Calculated properties

r2SCAN run on Cd4SeTe3 (Cmmm, No. 65), keeping the Ca4SeTe3 lattice finished: calculated bandgap energy = 0.00 eV